Computed values

| formula | symmetry | method | elastic constant C44 [GPa] | Poisson's ratio (Hill average) | longitudinal speed of sound in a polycrystal [km/s] | transverse speed of sound in a polycrystal [km/s] | elastic Debye temperature [K] |
|---|---|---|---|---|---|---|---|
| hexagonal Sn₂Ni₃Ag₃ | #187 | MACE-MPA-0 (machine-learned potential) | 33.05 | 0.359 | 3.860 | 1.811 | 240.2 |